Within r2SCAN+rVV10//rev-vdW-DF2, the elementary step Co(CH3NC(CH3)NCH2)* ⟶ Co* + CH3NC(CH3)NCH2* on Al/Co-terminated CoAl(110) (remark: the same calculation in rev-vdW-DF2 missed its lab check; the energy of spin polarization is rev-vdW-DF2's; the program warned about an electronic state; may be too high, as its change with spin is borrowed; the slab's lower magnetic state isn't used) is found to have an activation barrier from the adsorbed reactant of 1.02 eV. the reaction C2* → 2 C* on Si-terminated tetragonal WSi2(112) was studied in rev-vdW-DF2 (remark: this method missed its lab check; the surface itself rearranges), where its activation barrier from the adsorbed reactant equals 1.76 eV. the elementary step *EtCp → *cyclo[C(CHCH3)CHCHCHCH] + *H over Ir(211) was studied in rev-vdW-DF2 (remark: this method missed its lab check; the barrier may be too low, as DFT didn't follow the whole path), where its activation barrier from the adsorbed reactant equals 0.40 eV. the reaction ring-C5* → CCCCC* on Mo(110) (ring-C5: a ring of bare carbon atoms) was studied in optB88-vdW//rev-vdW-DF2 (remark: the same calculation in rev-vdW-DF2 missed its lab check), where its activation barrier from the adsorbed reactant equals 0.36 eV. Within rev-vdW-DF2, the reaction CH3N(CH)CH3* → CH3N(C)CH3* + H* on W(110) (remark: this method missed its lab check) is found to have an activation barrier from the adsorbed reactant of 0.39 eV. the H-transfer step from adsorbed CH3CH2C to the Ru(10-15) surface, CH3CH2C* → CH3CHC* + H* was studied in rev-vdW-DF2 (remark: this method missed its lab check), where its activation barrier from the adsorbed reactant equals 0.40 eV. Within RPBE//rev-vdW-DF2, the reaction Ti(CH3CH(CH3)O)3(NH3)* → Ti(CH3CH(CH3)O)3* + NH3* on N/Ti-terminated TiN(100) (remark: the saddle is mainly another motion than the bond's breaking) is found to have an activation barrier from the adsorbed reactant of 0.20 eV. Within r2SCAN+rVV10//rev-vdW-DF2, surface decomposition of SiBr2CH3* to SiBrCH3* + Br* on the Si termination of Mo3Si(110) (remark: the same calculation in rev-vdW-DF2 missed its lab check) is found to have an activation barrier from the adsorbed reactant of 0.24 eV. Within r2SCAN+rVV10//rev-vdW-DF2, the reaction Al(iPr-amd)(C2H5)* → Al(C2H5)* + iPr-amd* on Al-terminated θ-CuAl2(001) (iPr-amd: N,N'-diisopropylacetamidinate) (remark: the same calculation in rev-vdW-DF2 missed its lab check; DFT didn't follow the whole path) is found to have an activation barrier from the adsorbed reactant of 1.10 eV. the elementary step Al(N(CH3)2)Cl* → N(CH3)2* + AlCl* over IrAl(110) (Al/Ir-terminated) was studied in r2SCAN+rVV10//rev-vdW-DF2 (remark: the same calculation in rev-vdW-DF2 missed its lab check), where its activation barrier from the adsorbed reactant equals 0.77 eV. Within r2SCAN+rVV10//rev-vdW-DF2, the reaction Ru(chd)* → Ru(cyclo[CH2CHCHCHCHCH])* + H* on Al-terminated RuAl(100) (chd: 1,3-cyclohexadiene) (remark: the same calculation in rev-vdW-DF2 missed its lab check; the barrier may be too low, as DFT didn't follow the whole path) is found to have an activation barrier from the adsorbed reactant of 0.59 eV. Within optB88-vdW//rev-vdW-DF2, SiClCH2CHCH2* decomposition to CH2CHCH2* + SiCl* on an Si-terminated MnP-type RhSi(011) slab with axes labelled so that b < a < c (remark: the same calculation in rev-vdW-DF2 missed its lab check) is found to have an activation barrier from the adsorbed reactant of 0.60 eV. Within r2SCAN+rVV10//rev-vdW-DF2, CH2CCHC(ads) → CH2CCC(ads) + H(ads) on NiSi(111) with mixed Ni/Si termination (remark: the same calculation in rev-vdW-DF2 missed its lab check) is found to have an activation barrier from the adsorbed reactant of 1.46 eV. the NbCl(a) → Nb(a) + Cl(a) dissociation step on the Si-terminated NbSi2(10-12) facet was studied in r2SCAN+rVV10//rev-vdW-DF2 (remark: the same calculation in rev-vdW-DF2 missed its lab check), where its activation barrier from the adsorbed reactant equals 1.29 eV. Within optB88-vdW//rev-vdW-DF2, surface decomposition of SiH2CH3* to SiHCH3* + H* on the Si termination of TaSi2(10-12) (remark: the same calculation in rev-vdW-DF2 missed its lab check; further bonds break past the saddle) is found to have an activation barrier from the adsorbed reactant of 0.08 eV. the reaction Ti(N(CH3)2)2Cl* → Ti(N(CH3)2)2* + Cl* on Si-terminated C49-TiSi2(021) (axes a < c < b) was studied in rev-vdW-DF2 (remark: this method missed its lab check), where its activation barrier from the adsorbed reactant equals 0.58 eV.